DFT results

Compound, System, Functional, Remark, N_s↑ − N_s↓ in the atom's PAW sphere [electrons], p spin population ρ_p inside the atom's PAW sphere [electrons]
low-density a-InGaZnO4 model with ρ = 4.75 g·cm⁻³, "O atom (neighbours Zn at 1.83 Å (which has 3 O), In at 2.16 Å (5 O), In at 2.21 Å (5 O); 3.89 Å from the defect) at an O vacancy (charge +1; the missing O was bonded to 3 In and 1 Ga; nearest metals In at 2.3 Å, Ga at 2.3 Å, In at 2.4 Å, In at 2.5 Å and In at 3.6 Å)", r2SCAN, a learned potential made the glass; this form is never the stable one in HSE06, 0.004, 0.071